Simulation summary

formula	symmetry	method	remark	formation energy referenced to the C2/m phases of MgPb4Se5 and MgSn4Se5 [meV atom⁻¹]
MgSnPb3Se5	Cm	SCAN+rVV10	doubtful: it includes the strain energy of another functional's geometry	-1.963